Formula & Space group & System & Method & Result \\
\hline
y-yttrium pyrosilicate & - & +2% biaxial strain in the (001) plane & r2SCAN & longest distance from O to its first shell of neighbours 1.679 Å; strain normal to the (001) plane -1.312 % \\
H-type La2Si2O7 & P-1 & - & r2SCAN & longest distance from O to its first shell of neighbours 1.669 Å \\
brownmillerite barium indate & - & - & r2SCAN & longest distance from O to its first shell of neighbours 2.319 Å \\
WTeO$_6$ & Cmmm, orthorhombic & -0.8% biaxial strain in the (100) plane & r2SCAN & longest distance from O to its first shell of neighbours 1.926 Å; strain normal to the (100) plane 0.267 % \\
baddeleyite titania & - & +3% uniaxial strain along [010] & HSE06 & longest distance from O to its first shell of neighbours 2.276 Å; mean transverse strain -0.840 % \\
Ca2MnBiO6 & C2/m & -0.8% uniaxial strain along [010] & r2SCAN & longest distance from O to its first shell of neighbours 1.946 Å; mean transverse strain 0.200 % \\
CaIn$_2$SiO$_6$ & Cc, monoclinic & at 8 GPa & r2SCAN & longest distance from O to its first shell of neighbours 2.440 Å; change in volume -6.838 % \\
CuNCO & P21/m & +1.5% biaxial strain in the (001) plane & HSE06+D3 & longest distance from O to its first shell of neighbours 1.179 Å; strain normal to the (001) plane -1.469 % \\
C$_6$N$_6$O$_3$ & P2$_1$, monoclinic & +0.75% biaxial strain in the (001) plane & r2SCAN+D3(BJ) & longest distance from O to its first shell of neighbours 1.383 Å \\
C$_{18}$H$_{10}$Cl$_2$O$_2$S$_2$ & P$\bar{1}$, triclinic & at 2 GPa & HSE06+D3 & longest distance from O to its first shell of neighbours 1.224 Å; change in volume -11.58 % \\
ScNbO$_4$ (scandium niobate) & Cmmm, orthorhombic & -0.8% uniaxial strain along [100] & PBEsol & longest distance from O to its first shell of neighbours 2.139 Å; mean transverse strain 0.124 % \\
Nb$_2$MoO$_8$ (niobium molybdenum oxide) & Cmm2, orthorhombic & +2% biaxial strain in the (001) plane & HSE06 & longest distance from O to its first shell of neighbours 2.256 Å; strain normal to the (001) plane -0.844 % \\